DFT results

crystal & system & method & remark & E$_c$ (intrinsic, max. path slope, forward) [MV/cm] & intrinsic coercive field for backward switching, from the steepest slope of the energy path [MV/cm] \\
\hline
polar orthorhombic (Pca21) ZrO2 with La on 3.12% of the cation sites and Nb on 3.12% of the cation sites & stress-free, one quasi-random Zr30LaNbO64 cell, uniform polarization reversal with oxygen crossing the cation planes, through Pbcm & PBEsol & the same calculation in r2SCAN+rVV10 missed its lab check; real films switch at far lower fields & 14.5 & 14.7 \\
wurtzite Al0.67Sc0.33N with Lu on 8.33% of the cation sites & stress-free, one quasi-random Al28Sc16Lu4N48 cell, uniform polarization reversal through the layered hexagonal structure & r2SCAN & the same calculation in r2SCAN+rVV10 missed its lab check; real films switch at far lower fields & 12.1 & 12.0 \\
Pca2_1 Hf$_{0.5}$Zr$_{0.5}$O$_2$:(La,Y) with 3.12% La and 3.12% Y on the cation sublattice and 1.56% charge-compensating V_O on the O sublattice & fully relaxed at zero stress, one Hf$_{15}$Zr$_{15}$LaYO$_{63}$ special quasirandom structure, uniform switching path that exchanges the polar and spacer layers & PBEsol & the same calculation in r2SCAN+rVV10 missed its lab check; another path to the same state is lower; real films switch at far lower fields & 15.9 & 13.2 \\
Pca2₁ HfO$_2$ with an uncompensated oxygen-vacancy concentration of 3.12% of the O sublattice & polarization flipped uniformly in a stress-free Hf$_{32}$O$_{62}$ cell, Pbcm route with oxygen moving to the other side of the cation planes & PBEsol & the same calculation in r2SCAN+rVV10 missed its lab check; real films switch at far lower fields & 16.3 & 16.3 \\
Pca2_1 HfO$_2$:(Al,Gd) with 3.12% Al and 3.12% Gd on the cation sublattice and 1.56% charge-compensating V_O on the O sublattice & zero stress, one Hf$_{30}$AlGdO$_{63}$ SQS supercell, coherent switching, oxygen moving across the cation planes, Pbcm pathway & r2SCAN+rVV10 & this method missed its lab check; real films switch at far lower fields & 15.5 & 15.2 \\
Pca2₁ ZrO$_2$ with 3.12% Mg on cation sites, compensated by vacancies on 1.56% of O sites & zero stress, one Zr$_{31}$MgO$_{63}$ SQS supercell, coherent switching, oxygen moving across the cation planes, Pbcm pathway & r2SCAN & the same calculation in r2SCAN+rVV10 missed its lab check; real films switch at far lower fields & 14.3 & 14.4 \\
wurtzite AlN co-doped with Mg (4.17% of cation sites) and Si (4.17% of cation sites) & stress-free, single Al$_{44}$Mg$_2$Si$_2$N$_{48}$ special quasirandom structure, collective polarization reversal through the hexagonal-BN-like intermediate & PBEsol & the same calculation in r2SCAN+rVV10 missed its lab check; real films switch at far lower fields & 28.4 & 28.4 \\
wurtzite AlN with Zn on 33.3% of the cation sites and Ta on 16.7% of the cation sites & stress-free, one quasi-random Al24Zn16Ta8N48 cell, uniform polarization reversal through the layered hexagonal structure & LDA & the same calculation in r2SCAN+rVV10 missed its lab check; real films switch at far lower fields & 11.0 & 13.3 \\
Hf$_{0.5}$Zr$_{0.5}$O$_2$ in space group Pca2₁ (No. 29) & film orientation (001), biaxial strain -2%, one Hf$_{16}$Zr$_{16}$O$_{64}$ SQS, switching path: uniform, via tetragonal & PBEsol & the same calculation in r2SCAN+rVV10 missed its lab check; real films switch at far lower fields & 14.9 & 14.9 \\
polar orthorhombic (Pca21) ZrO2 with Y on 6.25% of the cation sites and compensating vacancies on 1.56% of the O sites & (111) film at 0% biaxial strain, one quasi-random Zr30Y2O63 cell, uniform polarization reversal with the polar and spacer layers swapping roles & PBEsol & the same calculation in r2SCAN+rVV10 missed its lab check; real films switch at far lower fields & 7.3 & 5.4 \\
polar orthorhombic (Pca21) HfO2 with La on 6.25% of the cation sites and Mo on 3.12% of the cation sites & stress-free, one quasi-random Hf29La2MoO64 cell, uniform polarization reversal with the polar and spacer layers swapping roles & r2SCAN+rVV10 & this method missed its lab check; another path to the same state is lower; real films switch at far lower fields & 12.1 & 12.1 \\
wurtzite Ga0.75Sc0.25N with La on 8.33% of the cation sites & stress-free, one quasi-random Ga32Sc12La4N48 cell, uniform polarization reversal through the layered hexagonal structure & LDA & the same calculation in r2SCAN+rVV10 missed its lab check; real films switch at far lower fields & 22.7 & 22.8 \\
Pca2₁ ZrO$_2$ with Y on 6.25% and Ta on 6.25% of the cation sites & film orientation (001), biaxial strain -2%, one Zr$_{28}$Y$_2$Ta$_2$O$_{64}$ SQS, switching path: uniform, via tetragonal & r2SCAN & the same calculation in r2SCAN+rVV10 missed its lab check; real films switch at far lower fields & 11.1 & 9.6 \\
Pca2₁ ZrO$_2$ with 3.12% Mg on cation sites, compensated by vacancies on 1.56% of O sites & film orientation (111), biaxial strain -2%, one Zr$_{31}$MgO$_{63}$ SQS, switching path: uniform, via tetragonal & PBEsol & the same calculation in r2SCAN+rVV10 missed its lab check; probably an upper bound; real films switch at far lower fields & 7.2 & 5.4 \\
In-substituted wurtzite AlN (8.33% cation-site substitution) & (0001) film with ε$_{xx}$ = ε$_{yy}$ = +1% in the film plane, one Al$_{44}$In$_4$N$_{48}$ SQS supercell, all dipoles reversed together via the layered hexagonal structure & LDA & the same calculation in r2SCAN+rVV10 missed its lab check; real films switch at far lower fields & 33.8 & 34.0 \\
polar orthorhombic (Pca21) ZrO$_2$ with Ti on 25% of the cation sites & zero stress, one Zr$_{24}$Ti$_8$O$_{64}$ SQS supercell, coherent switching, oxygen moving across the cation planes, Pbcm pathway & r2SCAN+rVV10 & this method missed its lab check; real films switch at far lower fields & 9.8 & 10.8 \\